Computed values

Q: What does PBEsol ΔSCF on r2SCAN geometries give for the Ga-Cu pair (Ga_Al–Cu_i) in sapphire (Al2O3) (charge +1, atom: Cu with 6 O at 2.05 to 2.07 Å and 2 Al at 2.18 to 2.20 Å, part of the defect) (remark: such values missed their lab check, which had only other elements)?
A: The ΔEB(Cu 2p) relative to Cu_Al (q = -2) is 2.65 eV.